Computed values

At the LAK with a full core hole on r2SCAN geometries level, the mean spectrum of 8 random O atoms in amorphous gallium-zinc oxide (5:1 Ga:Zn) (defect-free, quenched sample 2, 1 eV broadening, energy scale calibrated to ZnO's measured peak) (remark: not checked against measurements; a learned potential made the glass) shows a peak cross-section of the O K-edge absorption (the only peak) of 1.07 Mb.
According to r2SCAN on HSE06 geometries, a defect pair of substitutional tin on the gallium site and a gallium-site vacancy (Sn(Ga)–V(Ga)) in zinc-blende gallium arsenide (charge 0, spin 1, about Cs symmetry, nucleus: As with 3 Ga at 2.44 to 2.46 Å, 3.71 Å from the atom with the most spin, mean of 2 alike) (remark: probably depends on the cell's size) has a net spin on the atom (in its Voronoi cell) of 0.291 electrons.
According to r2SCAN with semicore states, an O atom (bonded to 1 Ga and 3 Zn at 1.93 to 2.07 Å) in amorphous gallium-zinc oxide (1:2 Ga:Zn) (defect-free, quenched sample 7) (remark: such values missed their lab check; a learned potential made the glass) has a quadrupole coupling C_Q of ¹⁷O of -1.37 MHz.
At the harmonic transition-state theory on RPBE//rev-vdW-DF2 level, the NH3* + I* → NH2* + HI* step on the (001) facet of the η2 phase of CuAl with Al/Cu termination, Miller indices referred to axes b < c < a shows a log10 of the backward rate constant in s⁻¹ (300 °C, per site at unit coverages) of 10.3.
According to rev-vdW-DF2, the band of the symmetric Si-C stretch of CH bonded to three Si (mixed with the Si-P stretch of PH2 bonded to Si; one mode per cell) at the reacting site after the step PH3(g) → PH2* + H* (at the two atoms of one dimer (bare Si and bare C)) on clean Si(001)-(2×1) surface (2.4 nm² cell) (remark: not checked against measurements; the product may have lower forms; less sure, as it couples to atoms that were held) has an infrared intensity (per cell, field normal to the surface) of 4.6 km/mol.
According to DD-PBE0 on HSE06 geometries, a defect pair of germanium on a lattice site and magnesium on a lattice site (Ge(C)–Mg(C)) in cubic diamond (carbon) (charge -1, spin 1/2, about Cs symmetry, nucleus: C with 4 C at 1.55 to 1.58 Å, 2.56 Å from the atom with the most spin, mean of 2 alike) has an isotropic ¹³C hyperfine coupling a of 19.1 MHz, an axial ¹³C hyperfine coupling b (A∥ = a + 2b) of 1.39 MHz and a net spin on the atom (in its Voronoi cell) of 0.012 electrons.
At the RPBE level, C at a vacancy of Pt near Pt on Si's site in PtSi (space group Pnma) (remark: not checked against measurements; the crystal distorts easily, so it may depend on the cell; may depend on the cell's size) shows a formation energy relative to that of C on Si's site of -1.18 eV.
According to DFT-HSE06, Ga on Al's site near the interface of Al2O3 on GaN(0001) (4.9 Å into the amorphous Al2O3 from interface 2, the N face, (000-1), of GaN against Al2O3, at a site bonded to 5 O) (remark: one site in one model; shallow levels aren't counted) has a stable charge across the gap of GaN of 0.00 e.
At the PBEsol ΔSCF on r2SCAN+rVV10 geometries level, a C atom (bonded to 3 H and C; one of 2 alike) of intact adsorbed acetylacetone (enol) on bare MgO(100) (coverage 0.71 per nm²) (remark: not checked against measurements; at best metastable, as a reacted form is lower) shows a core-level C 1s binding-energy shift (relative to C bonded to 3 H and C in gaseous Hacac, a mean over 2 such atoms) of -0.64 eV.
At the DFT-r2SCAN level, a defect pair of substitutional boron on the aluminum site and a nitrogen-site vacancy (B(Al)–V(N)) in wurtzite aluminum nitride (net spin 1 μB at charge -2 and 0 μB at charge -3, in a metastable form at charge -2) (remark: it has rearranged away from the named sites; one charge is never the lowest (negative U); the same atoms are lower as another defect; this method missed its lab check) shows a transition level above valence band (-2/-3) of 4.47 eV and a transition level below conduction band (-2/-3) of 0.44 eV.
At the DFT-r2SCAN level, cleavage along the (11-21) plane of Si3N4 (silicon nitride) (space group P6_3/m) (β-Si3N4-type structure, cut between atomic planes 0.52 Å apart, with Si outermost on both sides) (remark: not checked against measurements) shows a rigid work of separation (both faces together, unrelaxed) of 8.52 J/m², a peak traction (in rigid separation) of 68.2 GPa, an opening at the peak traction of 0.56 Å and a rigid work of separation per broken bond of 4.19 eV.
At the DFT-HSE06 level, an As-vacancy defect near the interface of pseudomorphically strained In0.5Ga0.5As on InP(001) (9.6 Å into the In0.5Ga0.5As from interface 2, at a site bonded to 2 Ga + 2 In) (remark: one site in one model; shallow levels aren't counted) shows a stable charge across the gap of In0.5Ga0.5As of 1 e.
According to B3LYP-D4/C-PCM, the reaction of HfF3–OHf(OH)3 (model compound for HfO2) with HF and the H3O⁺ ion that cleaves the Hf–O linkage in water (3 further explicit waters, etchant at 1 mol/L, its parts already together, a path on which the metal first binds the new group) (remark: this method missed its lab check; the metal has fewer neighbors than in many solids, so may react far more easily than its film; the metal may hold too few waters; ωB97M-V's barriers on metals are below measured ones; forms with a further bridge, which can be much lower, were left out) has a Gibbs energy rise at 25 °C (between the two points that set ωB97M-V's barrier) of 49.8 kJ/mol.
According to LAK on r2SCAN geometries, an O atom (bonded to 1 In and 2 Ga; 3.20 Å from the defect) at interstitial H (charge +1; as a hydroxyl; nearest metals In at 2.6 Å, In at 2.6 Å, In at 2.6 Å, In at 2.8 Å and In at 3.2 Å) in amorphous indium-gallium oxide (3:1 In:Ga) (remark: such values missed their lab check; a learned potential made the glass; includes a lasting rearrangement of the glass) has a quadrupole coupling C_Q of ¹⁷O of 4.96 MHz.
At the optB88-vdW on rev-vdW-DF2 geometries level, an ordered monolayer of the carboxylic acid C13H10O2 (R-COOH → RCOO* + ½ H2, R = biphenyl-4-yl) on bare Ag(111) surface (3.47 molecules per nm², 1 per cell) (remark: not checked against measurements; noisy by about 0.05 eV) shows a work function of the uncoated surface of 4.77 eV.
According to HSE06 on r2SCAN geometries, InN (P63mc) with C on 6.25% of the In sites (2.0×10²¹ cm⁻³) (periodic array of neutral dopants, at the undoped r2SCAN lattice, site symmetry m, no spin-orbit coupling) (remark: not checked against measurements) has a calculated band gap of the undoped host of 0.668 eV.
According to r2SCAN+rVV10, a Si atom (bonded to 2 Si and 2 Ti of the surface) of reacted SiCl2 (split into Si (on Si and Ti) and 2 × Cl (on Ti)) on clean C54-TiSi2(001) slab (coverage 0.64 per nm²) (remark: the thin slab distorts; the surface is metastable, as it has a lower form; other products may be lower) has a bond length Si-Si (to the surface) of 2.30 Å, a shortest bond length Si-Ti (to the surface) of 2.83 Å, a longest bond length Si-Ti (to the surface) of 2.87 Å and a height above the adsorbate-free surface's top heavy atom of 1.7 Å.
At the DFT-PBEsol level, polar orthorhombic (Pca21) ZrO2 with V on 6.25% of the cation sites and N on 3.12% of the anion sites (stress-free, one quasi-random Zr30V2O62N2 cell) (remark: not checked against measurements) shows a mean optical permittivity of 5.74.
According to binary-encounter-Bethe (BEB) theory on G0W0 levels//ωB97X-D3(BJ), gaseous InCl3(NH3) (name: amminetrichloroindium) (remark: not checked against measurements) has an electron energy at the peak of the ionization cross section of 72 eV.
At the rev-vdW-DF2 level, an ordered monolayer of the alkyne C12H5F17 (R-C≡CH → RCC* + ½ H2, R = 1H,1H,2H,2H-perfluorodecyl) on clean (100) facet of TiN (2.8 molecules per nm², 1 per cell) (remark: this kind of calculation missed its lab check; such changes were mostly too negative) shows a change in work function on coating of 1.50 eV.
According to ωB97X-D3(BJ), gaseous TaH3(CH3S)Cp has a dipole moment of 1.61 D.
At the r2SCAN+rVV10//rev-vdW-DF2 level, the reaction Ru(CH3)Cp(CO)2* → Ru(CH3)Cp(CO)* + CO* on Ru(0001) precovered with 10.1 O per nm² (1.59 nm² cell) (remark: the same calculation in rev-vdW-DF2 missed its lab check on clean surfaces' barriers) shows an activation barrier from the adsorbed reactant of 0.16 eV, an energy of the transition state relative to the gas-phase reactant of -1.67 eV and an energy of the transition state less that on the clean surface, both relative to the gas of 1.46 eV.
At the HSE06 on r2SCAN geometries level, an O atom (bonded to 4 Zn; 3.84 Å from the defect) at interstitial H (charge -1; as H on metal; nearest metals In at 1.8 Å, Zn at 2.7 Å, In at 2.8 Å, Zn at 2.9 Å and Zn at 2.9 Å) in amorphous indium-zinc oxide (1:5 In:Zn) (remark: such values missed their lab check; a learned potential made the glass; usually not the lowest form at this charge; includes a lasting rearrangement of the glass) shows a quadrupole coupling C_Q of ¹⁷O of 2.84 MHz.
According to DFT-HSE06, substitutional boron on the arsenic site (B(As)) in ordered In0.25Al0.75As (space group P-43m) (an ordered alloy, with the pure elements as reservoirs) (remark: not converged with the cell's size; not checked against measurements) has a formation energy with Fermi level at valence band top (charge -1) of 4.47 eV.
According to r2SCAN+rVV10, the band of the bend of CH bonded to two C and Ru (mixed with the C-C stretch of CH bonded to two C and Ru; the highest in wavenumber of 5 such; 2 modes per cell) at the reacting site before the step O-Ru(C5H5)* + H2O → O-Ru(OH)* + CpH (earlier: RuCp2 binds at O-H and loses Cp as CpH) on α-cristobalite SiO2(101) surface with 4.9 single silanol groups per nm² (1.6 nm² cell) (remark: such values missed their lab check in r2SCAN+rVV10) has a harmonic wavenumber (intensity-weighted mean) of 1414 cm-1 and a harmonic wavenumber with D in place of H of 1293 cm-1.
At the rev-vdW-DF2 level, the elementary step NH2* + O* → NH* + OH* on Ir(100) (remark: not checked against measurements) shows a reaction energy (each species adsorbed separately) of 0.15 eV.
At the ωB97M-V//ωB97X-D3(BJ) level, an intermediate species in the gas-phase formation of MoO(SiClF2)Cl2 from MoOCl3 and SiF2 via insertion (doublet, with both the old and the new bonds) (remark: not checked against measurements) shows an enthalpy at 298 K relative to the separated reactants of -103.1 kJ/mol.
At the r2SCAN+rVV10 with HSE06 band edges level, Bi on Al's site in GaAlSb2 (space group P-4m2) (an ordered alloy) shows a lowest stable charge of 0.00 e.
According to transition-state theory on PBEsol with r2SCAN+rVV10's prefactor, a single Ni adatom on Au(111) under 3% of biaxial tension (remark: not checked against measurements; functionals disagree on its spin; only a scale, as the barrier is under 3 kT) has a rate per path of hopping in the easiest direction (400 °C) of 2e+11 s⁻¹.
According to PBEsol on r2SCAN geometries, substitutional hafnium on the niobium site (Hf(Nb)) in NbAl3 (niobium trialuminide) (space group I4/mmm) (remark: not checked against measurements) has a solution energy (against bulk Hf and bulk Nb) of 0.27 eV.
At the DFT-r2SCAN level, an In atom (bonded to 6 O; 3.07 Å from the defect) at an O vacancy holding two H (charge 0; as two H on metals; the missing O was bonded to 1 In and 2 Ga; nearest metals Ga at 1.9 Å, Ga at 2.0 Å, In at 2.5 Å, In at 3.1 Å and In at 3.3 Å) in amorphous indium-gallium oxide (2:1 In:Ga) (remark: such values missed their lab check, which had only other elements; a learned potential made the glass) shows a quadrupole coupling C_Q of ¹¹⁵In of -164 MHz and a field-gradient asymmetry η of 0.17.
According to HSE06 on r2SCAN geometries, an In atom (neighbours O at 2.11, 2.20, 2.20, 2.26, 2.31 and 2.34 Å; nearest metal Zn at 3.20 Å; 4.17 Å from the defect) at an O vacancy with one H 2.9 Å away (charge 0; as H on metal; the missing O was bonded to 3 In; the metals nearest to the vacant site are In at 2.1 Å, In at 2.5 Å, In at 2.6 Å, Ga at 2.7 Å and Ga at 3.1 Å) in amorphous indium gallium zinc oxide with an atomic ratio of In:Ga:Zn = 2:1:3 (remark: not checked against measurements; a learned potential made the glass; the structure isn't a minimum in HSE06; it may ionize in a larger cell; this method's Ga and In couplings were 30 to 70% too small in two measured radicals; the isotropic part lacks core polarization; this form is never the stable one in HSE06) has an isotropic ¹¹⁵In hyperfine coupling of 149 MHz, a principal ¹¹⁵In hyperfine value (smallest in size) of 147 MHz, a principal ¹¹⁵In hyperfine value (middle in size) of 147 MHz and a principal ¹¹⁵In hyperfine value (largest in size) of 154 MHz.